Calculated properties

Ta2Mo (P-3m1, no. 164), neutral interstitial C atom (C(i)), 36-atom cell, Ta-rich by GGA-PBEsol => formation energy -0.31 eV
Pt2S2SeTe (P3m1), neutral H interstitial, 36-atom cell, from the pure elements by r²SCAN+D3(BJ) => formation energy 0.51 eV